Computed values

fcc Rh(111) with a F coverage of 8.0 atoms/nm², randomly deposited and annealed, 2-sample average, 100 Å² lateral cell
functional: DFT (r2SCAN)
remark: not checked against measurements
fraction of reflected electrons with conserved in-plane wavevector: 0.29
interband share of electron reflection: 0.53